surface reaction Al(N(CH₃)₂)2Br(ads) → Al(N(CH₃)₂)2(ads) + Br(ads) on Al₃Ta(110) with Al termination | rev-vdW-DF2 | breaking Al-Br bond distance at the TS 3.70 Å | magnitude of the imaginary frequency at the transition state in the rigid-slab approximation 24 cm⁻¹ | ZPE(TS) − ZPE(reactant state) -0.03 eV